Calculated properties

formula, space group, system, functional, remark, result
ordered Co2Hf0.5Zr0.5Si2, "Cmmm, orthorhombic", -, LDA, doubtful: it includes the strain energy of another functional's geometry, enthalpy of mixing ΔH_mix from the I4/mmm end members Co2HfSi2 and Co2ZrSi2 0.209 meV per atom
matlockite-type FIPb, -, "two-dimensional crystal, 2 monolayers", LDA, -, theoretical direct band gap 1.901 eV
huntite-type B4Fe3O12Y, "R32, rhombohedral", -, GGA-PBE, not the ground state, maximum local spin moment 4.076 μ_B
HfS4Sn, "Imma, orthorhombic", "neutral H interstitial (H_i), 24-atom supercell, elemental reference states", GGA-PBE, -, ΔEf 0.00 eV
ordered RuNiSn0.5Ge0.5Si, "Pm, monoclinic", -, SevenNet-l3i5 (machine-learned potential), doubtful: it relaxed to a cell whose proportions differ from the given one's by over 8%, GH 45.96 GPa; Hill Young's modulus EH 125.9 GPa; frequency of the highest optical mode at Γ in the computed cell 392.3 1/cm; enthalpy of mixing ΔH_mix from the Pm end members RuNiGeSi and RuNiSnSi 67.15 meV per atom
ordered CrCl1.5Br1.5, -, two-dimensional crystal, GGA-PBEsol, -, net spin moment 0.75 μB per atom
Ru3Si2VZr3(10-10) surface, "P-62m, hexagonal", film thickness 5.7 Å, MACE-MPA-0 (machine-learned potential), -, surface energy 2.41 J/m2
GeHfNi, "I-4m2, tetragonal", "neutral Ni-on-Hf antisite defect (Ni_Hf), biaxially strained by +2% in the (001) plane (ordered-cell indices), supercell of 24 atoms", GGA-PBEsol, "doubtful: the moment doesn't fit the electron count, so bands are partly filled on this k-mesh", net spin magnetization integrated over the cell 1.414 μ_B; maximum local spin moment 0.651 μ_B
S2Se4Sn3, "C2/m, monoclinic", "two-dimensional crystal, 1 ML", PBE+D3(BJ), -, E_vac − E_CBM 5.17 eV
C2MoTa(11-20) surface, "P-6m2, hexagonal", film thickness 5.9 Å, r²SCAN, -, work function φ 4.16 eV
Si7Ge, P-43m, -, GFN1-xTB (tight binding), -, frequency of the highest optical mode at Γ in the computed cell 438.8 1/cm; ΔE_mix vs. Fd-3m Ge and Fd-3m Si -53.96 meV per atom
GeSTe3, "Cm, monoclinic", "two-dimensional crystal, 1 ML", rev-vdW-DF2, -, mean NN distance 2.709 angstrom; vertical height h between the lowest and highest atoms 9.057 angstrom; lattice constant a 4.027 angstrom; b-axis lattice constant 12.62 angstrom
1T-Se2Ti, -, "two-dimensional crystal, 2 monolayers", rSCAN, -, density of electronic states g(E) within roughly 0.2 eV on either side of the Fermi level 0.228 states/eV per atom
CaCl2, -, "thin film exposing the (111) face, ca. 8 Å thick, outermost chlorine exchanged for iodine", r²SCAN, -, E_vac − E_CBM 2.67 eV
AsB2Sb, "P-4m2, tetragonal", "Sn-for-Sb substitution (Sn_Sb), site fraction 1/8", rSCAN, doubtful: it includes the strain energy of another functional's geometry, substitution energy 0.73 eV
AlB2-type LuB2, P6/mmm, -, GGA-PBEsol, -, "density of electronic states g(E) within roughly 0.4 eV on either side of the Fermi level 0.283 states/eV per atom; Drude plasma energy ħω_p averaged over directions 5.914 eV; basal-plane Drude plasma energy ħω_p 6.024 eV; c-axis unscreened plasma energy 5.687 eV; product of resistivity and electron mean free path, averaged over directions 10.02 10⁻¹⁶ Ω m²; ρλ perpendicular to the c-axis 9.413 10⁻¹⁶ Ω m²"